Simulation summary

r2SCAN+D3(BJ) gives Ag$_2$TeCl$_6$ (R-3) ((11-20) biaxial strain, ε = -1%) an energy relative to the unstrained cell of 0.631 meV/atom and a mean in-plane stress, positive in tension of -0.281 GPa.

HSE gives A15 Mo$_3$Si (uniaxial strain ε = -1.5% along [001]) (remark: doubtful) a density of states within about 0.2 eV of the Fermi level of 0.371 states/eV per atom.

DFT-LDA gives MoNi$_3$Co$_2$ (P-6m2) a net magnetic moment of 0.76 μB/atom.

GGA-PBEsol gives NdAgIn$_3$ (I4mm) a formation energy of -0.33 eV/atom.

PET-OMat-S (machine-learned potential) predicts that KCuH3 (I4/mmm) has a volume of 12.2 Å³/atom.

vdW-DF-cx gives K$_2$ZnCl$_2$Br$_2$ (I4/mmm) (in the unit cell of K$_2$CdCl$_2$Br$_2$) a hole mass (harmonic mean over directions) of 2.056 m_e.

r2SCAN+D3(BJ)-ATM+SOC predicts that Zr$_6$GaP$_2$ (P-62m) ((0001)-plane biaxial strain: +3%, cell clamped out of plane) has a density of states within about 0.2 eV of the Fermi level of 0.303 states/eV per atom, an energy relative to the unstrained cell of 33.73 meV/atom and a mean in-plane stress, positive in tension of 8.816 GPa.

TPSS gives CoAu$_5$In$_2$Bi$_2$ (P3m1) (remark: doubtful) a density of states within about 0.2 eV of the Fermi level of 0.445 states/eV per atom.

DFT-LDA gives Sb$_3$GaN$_4$ (P3m1) (in the unit cell of In$_3$GaN$_4$) a density of states within about 0.2 eV of the Fermi level of 0.411 states/eV per atom.

PET-OMAD-S (machine-learned potential) gives Bi$_4$SnTe$_4$ (C2/m) a lowest optical phonon at the zone centre (negative if imaginary) of 22.20 cm⁻¹.

GGA-PBEsol predicts that FeTi$_2$Ge$_2$ (P4/mbm) has a volume of 14.4 Å³/atom.

HSE predicts that CdMg$_4$S$_2$Se$_3$ (I-4m2) has a formation energy of -1.33 eV/atom.